## F/H-terminated AlN(10-10) surface, with one F atop every topmost Al and one H atop every topmost N, recoil ejection of AlF from the surface, recoil: 14.74 eV to whole AlF, direction: outward normal, Al-N bonds to surface: 3, depth of group's Al below highest atom: 1.56 Å, cell: 0.93 nm², temperature: 0 K, one trajectory
r2SCAN molecular dynamics results
magnetization integrated over the atomic spheres of the AlF at 6.91 fs: 0.00 μ_B
magnetization integrated over the atomic spheres of the AlF at 14.17 fs: 0.00 μ_B
magnetization integrated over the atomic spheres of the AlF at 22.4 fs: 0.00 μ_B
magnetization integrated over the atomic spheres of the AlF at 32.9 fs: 0.00 μ_B
magnetization integrated over the atomic spheres of the AlF at 46.4 fs: 0.16 μ_B
magnetization integrated over the atomic spheres of the AlF at 62.9 fs: 0.24 μ_B